{"compound": "barium samarium oxide (BaSm2O3)", "space_group": "P-3m1, no. 164", "method": "PBEsol", "density [g/cm³]": 8.097, "mean distance to the nearest neighbour [Å]": 2.486, "lattice constant a [Å]": 3.572, "lattice constant c [Å]": 9.022, "mean distance from the Sm site to its 6 nearest neighbours [Å]": 2.462}
{"compound": "Cu2SbAsS8", "space_group": "C2, no. 5", "method": "r2SCAN+D3(BJ)", "density [g/cm³]": 3.237, "mean distance to the nearest neighbour [Å]": 2.211, "lattice constant a [Å]": 12.37, "lattice constant b [Å]": 8.638, "lattice constant c [Å]": 5.693, "β of the conventional cell [°]": 101.9}
{"compound": "cesium lithium tantalum sulfide (CsLi2TaS4)", "space_group": "I-42m, no. 121", "method": "HSE06", "density [g/cm³]": 3.573, "mean distance to the nearest neighbour [Å]": 2.502, "lattice constant a [Å]": 6.859, "lattice constant c [Å]": 9.008, "mean distance from Li to its 4 nearest neighbours [Å]": 2.651}
{"compound": "ScTi2B4", "space_group": "Immm", "method": "r²SCAN", "density [g/cm³]": 4.220, "mean distance to the nearest neighbour [Å]": 2.059, "lattice constant a [Å]": 3.085, "lattice constant b [Å]": 3.374, "lattice constant c [Å]": 13.91, "mean distance from the Ti site to its 7 nearest neighbours [Å]": 2.395}
{"compound": "intermetallic V2Cu5Pd", "space_group": "C222, no. 21", "method": "r²SCAN", "remark": "not the ground state", "density [g/cm³]": 8.558, "mean distance to the nearest neighbour [Å]": 2.575, "lattice constant a [Å]": 5.197, "lattice constant b [Å]": 7.544, "lattice constant c [Å]": 5.207, "mean distance from Pd to its 12 nearest neighbours [Å]": 2.632}
{"compound": "indium aluminum nitride (In4AlN5)", "space_group": "Imm2, no. 44", "method": "r²SCAN", "density [g/cm³]": 6.406, "mean distance to the nearest neighbour [Å]": 2.052, "lattice constant a [Å]": 3.428, "lattice constant b [Å]": 17.30, "lattice constant c [Å]": 4.862, "mean distance from N to its 4 nearest neighbours [Å]": 2.112}
{"compound": "ZnLi2BrCl3", "space_group": "Cm, no. 8", "method": "r²SCAN", "density [g/cm³]": 2.636, "mean distance to the nearest neighbour [Å]": 2.326, "lattice constant a [Å]": 7.876, "lattice constant b [Å]": 8.043, "lattice constant c [Å]": 5.281, "β of the conventional cell [°]": 90.92}
{"compound": "ZrRb2Cl2Br4", "space_group": "C2/m, no. 12", "method": "r²SCAN", "density [g/cm³]": 3.674, "mean distance to the nearest neighbour [Å]": 2.754, "lattice constant a [Å]": 12.58, "lattice constant b [Å]": 7.543, "lattice constant c [Å]": 6.257, "β of the conventional cell [°]": 96.34}
{"compound": "AlB3Sb4", "space_group": "Cm, no. 8", "method": "r²SCAN", "density [g/cm³]": 5.459, "mean distance to the nearest neighbour [Å]": 2.324, "lattice constant a [Å]": 12.90, "lattice constant b [Å]": 3.855, "lattice constant c [Å]": 6.780, "β of the conventional cell [°]": 99.65}
{"compound": "titanium tungsten molybdenum silicide (TiW2MoSi8)", "space_group": "Pmmm, no. 47", "method": "r²SCAN", "density [g/cm³]": 7.536, "mean distance to the nearest neighbour [Å]": 2.614, "lattice constant a [Å]": 3.199, "lattice constant b [Å]": 6.425, "lattice constant c [Å]": 7.894, "mean distance from the Ti site to its 10 nearest neighbours [Å]": 2.627}
{"compound": "calcium lanthanum silver sulfide (CaLaAgS3)", "space_group": "P21/m, no. 11", "method": "r²SCAN", "density [g/cm³]": 4.503, "mean distance to the nearest neighbour [Å]": 2.682, "lattice constant a [Å]": 8.207, "lattice constant b [Å]": 3.999, "lattice constant c [Å]": 8.844, "β of the conventional cell [°]": 103.3}
{"compound": "titanium zinc silicide (Ti6ZnSi)", "space_group": "P-6m2, no. 187", "method": "r²SCAN", "density [g/cm³]": 5.025, "mean distance to the nearest neighbour [Å]": 2.748, "lattice constant a [Å]": 5.638, "lattice constant c [Å]": 4.569, "mean distance from the Zn site to its 12 nearest neighbours [Å]": 2.804}
{"compound": "iron oxide (Fe2O5)", "space_group": "C2/m, no. 12", "method": "PBEsol", "remark": "not the ground state", "density [g/cm³]": 4.441, "mean distance to the nearest neighbour [Å]": 1.758, "lattice constant a [Å]": 8.966, "lattice constant b [Å]": 3.594, "lattice constant c [Å]": 5.777, "β of the conventional cell [°]": 129.6}
{"compound": "bcc sodium", "system": "biaxial ε∥ = -0.75%, (111) plane", "method": "r²SCAN", "remark": "doubtful: the k-mesh, or the interpolation on it, may be too coarse", "density [g/cm³]": 1.021, "longest distance from Na to its first shell of neighbours [Å]": 3.683, "strain normal to the (111) plane [%]": 0.648, "experimental value": "unstrained Na (Im-3m): density = 970 kg/m³ (at STP)"}
{"compound": "intermetallic Ta2Tl", "space_group": "I4/mmm, no. 139", "method": "r²SCAN", "density [g/cm³]": 16.09, "mean distance to the nearest neighbour [Å]": 2.875, "lattice constant a [Å]": 3.511, "lattice constant c [Å]": 9.481, "mean distance from the Ta site to its 9 nearest neighbours [Å]": 2.924}
{"compound": "lithium aluminum hydride (LiAlH2)", "space_group": "Cmcm, no. 63", "method": "HSE06", "density [g/cm³]": 1.117, "mean distance to the nearest neighbour [Å]": 1.739, "lattice constant a [Å]": 4.624, "lattice constant b [Å]": 10.56, "lattice constant c [Å]": 4.376, "mean distance from the Li site to its 6 nearest neighbours [Å]": 2.297}
{"compound": "intermetallic Co3Ag2Cu", "space_group": "C2/m, no. 12", "method": "PBEsol", "density [g/cm³]": 9.843, "mean distance to the nearest neighbour [Å]": 2.493, "lattice constant a [Å]": 8.525, "lattice constant b [Å]": 2.640, "lattice constant c [Å]": 7.445, "β of the conventional cell [°]": 113.3}
{"compound": "sodium barium cesium chloride (NaBa2CsCl6)", "space_group": "R3, no. 146", "method": "r²SCAN", "density [g/cm³]": 2.897, "mean distance to the nearest neighbour [Å]": 2.989, "lattice constant a [Å]": 7.877, "lattice constant c [Å]": 20.59, "mean distance from the Ba site to its 6 nearest neighbours [Å]": 3.067}
{"compound": "Al2In3P2Sb3", "space_group": "R3m, no. 160", "method": "r²SCAN", "density [g/cm³]": 4.735, "mean distance to the nearest neighbour [Å]": 2.619, "lattice constant a [Å]": 4.331, "lattice constant c [Å]": 53.47, "mean distance from the Al site to its 4 nearest neighbours [Å]": 2.626}
{"compound": "lithium cadmium indium sulfide (LiCd2InS4)", "space_group": "I-42m, no. 121", "method": "HSE06", "density [g/cm³]": 4.075, "mean distance to the nearest neighbour [Å]": 2.483, "lattice constant a [Å]": 5.809, "lattice constant c [Å]": 11.47, "mean distance from the Li site to its 4 nearest neighbours [Å]": 2.460}
{"compound": "palladium nickel silicide (PdNiSi)", "space_group": "P4/nmm, no. 129", "method": "r²SCAN", "density [g/cm³]": 8.508, "mean distance to the nearest neighbour [Å]": 2.319, "lattice constant a [Å]": 3.533, "lattice constant c [Å]": 6.042, "mean distance from the Si site to its 9 nearest neighbours [Å]": 2.441}
{"compound": "LuSeF", "space_group": "P4/nmm, no. 129", "method": "r²SCAN", "density [g/cm³]": 8.959, "mean distance to the nearest neighbour [Å]": 2.571, "lattice constant a [Å]": 3.790, "lattice constant c [Å]": 7.043, "mean distance from the Lu site to its 4 nearest neighbours [Å]": 2.430}
{"compound": "La2Pb2SO3Cl2", "space_group": "Pm", "method": "HSE06", "density [g/cm³]": 5.766, "mean distance to the nearest neighbour [Å]": 2.508, "lattice constant a [Å]": 7.145, "lattice constant b [Å]": 4.073, "lattice constant c [Å]": 8.688, "β of the conventional cell [°]": 106.2}
{"compound": "intermetallic OsBi2", "space_group": "Pnnm, no. 58", "method": "r²SCAN", "density [g/cm³]": 13.86, "mean distance to the nearest neighbour [Å]": 2.737, "lattice constant a [Å]": 6.216, "lattice constant b [Å]": 6.983, "lattice constant c [Å]": 3.357, "mean distance from the Bi site to its 4 nearest neighbours [Å]": 2.835}
{"compound": "BiMg2SbO6", "space_group": "R-3, no. 148", "method": "r²SCAN", "density [g/cm³]": 5.997, "mean distance to the nearest neighbour [Å]": 2.042, "lattice constant a [Å]": 5.281, "lattice constant c [Å]": 16.35, "mean distance from the Mg site to its 3 nearest neighbours [Å]": 2.024}
{"compound": "calcium indium selenide (CaIn2Se4)", "space_group": "I422, no. 97", "method": "r²SCAN", "density [g/cm³]": 4.962, "mean distance to the nearest neighbour [Å]": 2.699, "lattice constant a [Å]": 7.657, "lattice constant c [Å]": 6.685, "mean distance from the In site to its 4 nearest neighbours [Å]": 2.606}
{"compound": "vanadium zinc carbide (V2Zn2C)", "space_group": "R-3m, no. 166", "method": "r²SCAN", "density [g/cm³]": 6.564, "mean distance to the nearest neighbour [Å]": 2.285, "lattice constant a [Å]": 2.844, "mean distance from the Zn site to its 12 nearest neighbours [Å]": 2.795}
{"compound": "TiSe2I2", "space_group": "C2/m, no. 12", "method": "HSE06+D3", "density [g/cm³]": 4.994, "mean distance to the nearest neighbour [Å]": 2.560, "lattice constant a [Å]": 7.118, "lattice constant b [Å]": 12.21, "lattice constant c [Å]": 7.552, "β of the conventional cell [°]": 111.4}
{"compound": "indium gallium aluminum phosphide (In2Ga2AlP5)", "space_group": "Imm2, no. 44", "method": "r²SCAN", "density [g/cm³]": 4.092, "mean distance to the nearest neighbour [Å]": 2.401, "lattice constant a [Å]": 3.978, "lattice constant b [Å]": 19.91, "lattice constant c [Å]": 5.644, "mean distance from the P site to its 4 nearest neighbours [Å]": 2.442}
{"compound": "scandium yttrium aluminum nitride (ScYAlN3)", "space_group": "P-3m1, no. 164", "method": "r²SCAN", "density [g/cm³]": 4.925, "mean distance to the nearest neighbour [Å]": 2.228, "lattice constant a [Å]": 3.192, "lattice constant c [Å]": 15.51, "mean distance from the Y site to its 6 nearest neighbours [Å]": 2.353}
{"compound": "SrNiBr6", "space_group": "R-3m", "method": "r²SCAN", "density [g/cm³]": 4.261, "mean distance to the nearest neighbour [Å]": 2.495, "lattice constant a [Å]": 10.58, "lattice constant c [Å]": 7.547, "mean distance from the Sr site to its 14 nearest neighbours [Å]": 3.642}
{"compound": "zirconium titanium boride (ZrTiB4)", "space_group": "P6/mmm, no. 191", "system": "(1,1) superlattice", "method": "r²SCAN", "density [g/cm³]": 5.373, "mean distance to the nearest neighbour [Å]": 2.014, "lattice constant a [Å]": 3.096, "lattice constant c [Å]": 6.790, "mean distance from Ti to its 12 nearest neighbours [Å]": 2.389, "mean distance from Zr to its 12 nearest neighbours [Å]": 2.543}